DFT results

At the r2SCAN level, CaScGa [P4/nmm] shows an electric field gradient (EFG) Vzz at calcium nuclei of -0.56 ×10²¹ V/m², an asymmetry parameter η of the Ca EFG tensor of 0.00, a magnitude of CQ(Ca) of 0.551 MHz, a max. NQR freq. (Ca) of 0.118 MHz, an electric field gradient (EFG) Vzz at scandium nuclei of 2.70 ×10²¹ V/m² and an asymmetry parameter η of the Sc EFG tensor of 0.00.
According to r2SCAN+rVV10, MnSbTe [P3m1] has an electric field gradient (EFG) Vzz at manganese nuclei of 0.29 ×10²¹ V/m², an asymmetry parameter η of the Mn EFG tensor of 0.00, a magnitude of CQ(Mn) of 2.28 MHz, a max. NQR freq. (Mn) of 0.685 MHz, an electric field gradient (EFG) Vzz at antimony nuclei of 12.3 ×10²¹ V/m² and an asymmetry parameter η of the Sb EFG tensor of 0.00.
At the r2SCAN+U shifted to the HSE06 gap level, Pb4CrSb3O13 [R3m] shows a theoretical absorption onset relative to the band gap of 1.44 eV, a threshold energy for direct absorption of 10 per micrometer of 3.81 eV, a direct absorption coefficient at 589 nm of 0.079 per μm and a η_max of an ideal 0.5 μm thick solar cell (direct transitions only) of 4.8 %.
According to r2SCAN, Nb2V3W [R-3m] has an unscreened plasma energy of the conduction electrons of 3.20 eV, a smallest eigenvalue of the unscreened plasma frequency tensor of 2.90 eV, a lowest plasmon energy ħω_pl of 10.32 eV, a total solar absorptance of an opaque surface of 39 %, a daylight transmission at 10 nm thickness of 11 % and a width of the photon-energy range with hyperbolic dispersion of 0.00 eV.
According to r2SCAN, SrCa3Sn12 [P4/mmm] has an absorption cross section per particle volume (C_abs/V) for a small sphere immersed in water, 400 to 700 nm of 8.9 μm²/μm³ and an absorption cross section per particle volume (C_abs/V) for a small sphere immersed in water, 700 to 1350 nm of 1.7 μm²/μm³.
According to r2SCAN, HfZr2NiIr2Al3 [Amm2] has a Bader volume averaged over Hf sites of 13.4 Å3, a Bader volume averaged over Zr sites of 13.4 Å3, a Bader volume averaged over Ni sites of 25.0 Å3, a Bader volume averaged over Ir sites of 28.7 Å3 and a Bader volume averaged over Al sites of 9.3 Å3.
According to r2SCAN, Zr3Cu4P2 [P-62m] has a real dielectric function ε1(633 nm) of 7.9 and a dielectric loss factor ε″ at 633 nm wavelength of 20.
At the r2SCAN level, W2MnB2 [Immm] shows an average net Bader charge per W atom of 0.79 e, an average net Bader charge per Mn atom of 0.31 e and an average net Bader charge per B atom of -0.94 e.